First-principles data

* Ir2Sn3 (010) surface (#15), slab thickness = 6.0 Å: r²SCAN WF 4.5 eV
* Ca8Ga2Si (100) surface (#12), slab thickness = 8.5 Å: r²SCAN WF 2.7 eV
* Ta2AuAl (100) surface (#139), slab thickness = 5.8 Å: r²SCAN WF 4.2 eV
* CaRhSiN (100) surface (#129), slab thickness = 5.8 Å: HISS+SOC WF 3.7 eV
* Ni3Cu (11-20) surface (#166), slab thickness = 6.2 Å: PBEsol WF 4.7 eV
* FeCo4Ge, (100) film, about 15 Å thick (on the ordered crystal's own axes), with Ni for the outermost Co: HSE06 (remark: doubtful) WF 3.9 eV
* Li2MgIn (110) surface (#225), slab thickness = 14.1 Å: rMS-RPBEl WF 3.7 eV
* PdAuIn2 (10-10) surface (#164), slab thickness = 3.6 Å: PBEsol (remark: doubtful) WF 4.1 eV
* ZrIr2In (I4/mmm), (100) surface, 8.6 Å film: v2-sregTM WF 4.2 eV
* Sc5Bi (100) surface (#65), slab thickness = 8.9 Å: PBEsol WF 3.2 eV
* V2MoMn (110) surface (#216), slab thickness = 6.2 Å: PBEsol WF 4.8 eV
* Ca2Ir2Al3 (001) surface (#12), slab thickness = 12.8 Å: PBEsol WF 3.7 eV